First-principles data

formula  space group  case  method  remark  result
ReWMo₂P₄As₄  P1, triclinic  -  PBE  -  DOS near E_F (about ±0.4 eV) 0.266 states/eV per atom
BN  Cmc2₁, orthorhombic  oxygen substitutional on nitrogen (O_N), +1.6% biaxial strain in the (112̄0) plane, 1/16 doping  PBE  -  total magnetic moment per cell 1 μB; largest atomic spin magnetic moment 0.926 μB
YSc₃AlInAs₆  Pmm2, orthorhombic  -  PBEsol  -  DOS near E_F (about ±0.4 eV) 0.247 states/eV per atom
TlGeI₃  Cmcm, orthorhombic  neutral germanium-on-iodine antisite defect (Ge_I) (site 2 of 2), 30-atom host supercell, chemical potentials taken from the elemental phases  PBEsol  doubtful: it includes the strain energy of another functional's geometry  defect formation energy 3.36 eV
orthorhombic InS  Pnnm, orthorhombic  (010) face, d_slab = 16.0 Å  PBEsol  -  surface energy 0.77 J/m²
InAlO3  C2/m  (100) surface, 12.6 Å film  WC  -  electron affinity 4.28 eV
LaYNb₂O₈  C2, monoclinic  neutral lanthanum-on-niobium antisite defect (La_Nb) (site 1 of 2), 24-atom host supercell, chemical potentials taken from the elemental phases  WC  doubtful: it includes the strain energy of another functional's geometry  defect formation energy 4.07 eV
TaNbO₅  Pmc2₁, orthorhombic  -  HSE06@PBE  -  calculated bandgap 4.55 eV
Sn9Si  R3m  Al substituting for Sn (site 1 of 9), 3.7% Al  r2SCAN  doubtful  DOS near E_F (about ±0.4 eV) 0.124 states/eV per atom
ordered Mg₀.₅Hg₁.₅GeSe₄  C2, monoclinic  -  WC  doubtful: it includes the strain energy of another functional's geometry  mixing energy relative to Hg₂GeSe₄ and Mg₂GeSe₄ in the I4̄ structure -0.528 meV per atom
Sc₃InAl₂N₆  P4mm, tetragonal  -  r²SCAN0  -  calculated largest gap near E_F 2.507 eV; calculated highest occupied to lowest unoccupied eigenvalue gap 2.507 eV
α-MoSi₂  I4/mmm, tetragonal  (110) face, d_slab = 11.3 Å  vdW-DF-C09  -  surface energy 2.71 J/m²